{"compound": "AlMe3 adsorbed on α-quartz SiO2(10-10) with 7.6 vicinal silanols per nm²", "system": "molecular adsorption, coverage 0.76 nm⁻²", "method": "RPBE-D3//r2SCAN+rVV10", "remark": "the same calculation in r2SCAN+rVV10 missed its lab check; counts from the monomer, though the vapour can be largely dimers", "adsorption energy, defined as E(adsorbate/surface) − E(surface) − E(free adsorbate) [eV]": -0.85}
{"compound": "butanal adsorbed on Si(100)-(2×1), with one OH and one H on each dimer, and every OH on the same side of the row", "system": "molecular adsorption, coverage 0.85 nm⁻²", "method": "r2SCAN+rVV10", "remark": "not checked against measurements; at best metastable, as a reacted form is lower in r2SCAN+rVV10", "adsorption energy, defined as E(adsorbate/surface) − E(surface) − E(free adsorbate) [eV]": -0.67}
{"compound": "1,2,4-triazole adsorbed on amorphous Al2O3 with 7.2 OH per nm²", "system": "molecular adsorption, coverage 0.90 nm⁻²", "method": "rev-vdW-DF2//r2SCAN+rVV10", "remark": "not checked against measurements; one small patch, and a learned potential made the glass; the surface is metastable, as it has a lower form", "adsorption energy, defined as E(adsorbate/surface) − E(surface) − E(free adsorbate) [eV]": -1.44}
{"compound": "Si(OEt)4 adsorbed on chlorinated monoclinic HfO2(-111), with 2.3 terminal Cl and 6.9 bridging Cl per nm²", "system": "molecular adsorption, coverage 0.76 nm⁻²", "method": "r2SCAN+rVV10", "remark": "not checked against measurements", "adsorption energy, defined as E(adsorbate/surface) − E(surface) − E(free adsorbate) [eV]": -0.72}
{"compound": "AlMe3 adsorbed on β-Si3N4(10-10) with 4.5 NH2 and 4.5 NH per nm²", "system": "coverage 0.76 per nm², intact", "method": "HSE06-D3//r2SCAN+rVV10", "remark": "not checked against measurements; counts from the monomer, though the vapour can be largely dimers", "adsorption energy, defined as E(adsorbate/surface) − E(surface) − E(free adsorbate) [eV]": -1.69}
{"compound": "adsorbed Cl atom on the mixed Al–Ni termination of NiAl(110) in the presence of preadsorbed O (10.7 atoms nm⁻²)", "system": "surface cell area 0.94 nm²", "method": "optB88-vdW//rev-vdW-DF2", "remark": "the same calculation in rev-vdW-DF2 missed its lab check on clean surfaces; the surface itself rearranges", "energy of adsorption (negative = exothermic) [eV]": -3.16, "change in adsorbate binding energy from the clean surface (positive = weakened, negative = strengthened) [eV]": 0.13}
{"compound": "MeSH adsorbed on Ru(0001), with a quarter layer of O in hcp hollows (2×2)", "system": "coverage 0.99 per nm², intact", "method": "RPBE", "remark": "not checked against measurements", "adsorption energy, defined as E(adsorbate/surface) − E(surface) − E(free adsorbate) [eV]": -0.68}
{"compound": "CF2 on fluorinated anatase TiO2(101), 5.2 terminal + 5.2 bridging F per nm²", "system": "molecular adsorption, coverage 0.86 nm⁻²", "method": "HSE06-D3//r2SCAN+rVV10", "remark": "not checked against measurements; at best metastable, as a reacted form is lower in r2SCAN+rVV10", "adsorption energy, defined as E(adsorbate/surface) − E(surface) − E(free adsorbate) [eV]": -0.11}
{"compound": "HNMe2 adsorbed on bare Cu2O(111)", "system": "coverage 0.81 per nm², intact", "method": "ωB97M-V//r2SCAN+rVV10", "adsorption energy, defined as E(adsorbate/surface) − E(surface) − E(free adsorbate) [eV]": -2.02}